Calculations on GeZr3SnO10 (R3m) with MACE-MPA-0 (machine-learned potential) yield a cell volume per atom of 11.0 Å3/atom.
Calculations on NiAl<sub>4</sub> (No. 87) (under biaxial strain of -1.2% in the (001) plane) with PBEsol+DMFT yield a long-time d-shell moment in the paramagnet (maximum over sites) of 0.057 μB, a highest instantaneous on-site magnetic moment of the d electrons of 0.988 μB and a m*/m<sub>band</sub> of 1.099.
With HSE06 hybrid DFT, we obtain for RaO (No. 194) a transverse elastic wave velocity in the polycrystal of 1.709 km s⁻¹ and a θ<sub>D</sub> from elastic constants of 202.0 K.
With r2SCAN meta-GGA, we obtain for Sr2NiPdS4 (C2/m) an average S-site bond length (2 nearest neighbors) of 2.297 Å.
Calculations on Ag<sub>2</sub>HgSiS<sub>3</sub>Te (No. 8) (under biaxial strain of +1% in the (010) plane) with HSE06 hybrid DFT yield a cell volume per atom of 24.8 Å3/atom.
With r2SCAN meta-GGA, we obtain for FeIn<sub>3</sub> (No. 136) a calculated minimum vertical band gap of 0.590 eV.
Calculations on Ni6Ga2Zn (C2/m) with PET-OMat-S (machine-learned potential) yield a lowest optical phonon frequency at Γ (imaginary shown as negative) of -69.32 cm^-1.
With r2SCAN meta-GGA, we obtain for ZrV2O6 (Cm) (spins parallel) a maximum site-projected spin moment of 1.114 μB.
With PBEsol+DMFT, we obtain for 1T-PdSe<sub>2</sub> (-1% [1-100] uniaxial strain) a calculated energy gap of 0.00 eV. As measured, PdSe2 (orthorhombic, Pbca) has a band gap of 0.4 eV (polycrystal, thermal gap, p-type).
With DFT (PBEsol), we obtain for In2GaAl2Sb5 (I-4m2) (remark: doubtful: the gap is so narrow that the bands may be inverted) an orientationally averaged effective hole mass (harmonic average) of 0.058 m₀.
Calculations on Li<sub>5</sub>PS<sub>4</sub>Cl<sub>2</sub> (No. 38) with DFT (PBEsol) yield a maximum distance from P to its first-shell neighbors of 2.059 Å.
Calculations on B2 NpTe with r2SCAN meta-GGA yield a density of states within about 0.2 eV of the Fermi energy of 1.742 states/eV per atom, an average Fermi velocity of 1.020 10⁵ m/s, a spin polarisation near the Fermi level of 97.70 % and a maximum site-projected spin moment of 4.418 μB.
With r2SCAN meta-GGA, we obtain for Be2Mg3Se2Te3 (R3m) (-1% biaxial strain in the (0001) plane) an orientationally averaged effective hole mass (harmonic average) of 0.488 m₀, a strain-induced change in total energy of 1.529 meV atom⁻¹ and a mean in-plane stress (negative in compression) of -0.925 GPa.
Calculations on CO<sub>2</sub> (No. 136) (pressure: 1.5 GPa) with PBEsol+D3(BJ) yield a calculated energy gap of 7.29 eV.
Calculations on HfV<sub>2</sub>N<sub>2</sub> (No. 71) with PET-OMAD-S (machine-learned potential) (remark: without LO-TO splitting) yield an ω<sub>max</sub>(Γ) of 665 cm^-1.
With WC, we obtain for ordered Ge<sub>0.8</sub>Si<sub>0.2</sub>C (No. 8) (+1.5% [010] uniaxial strain) (remark: doubtful) a density of states within about 0.2 eV of the Fermi energy of 0.094 states/eV per atom.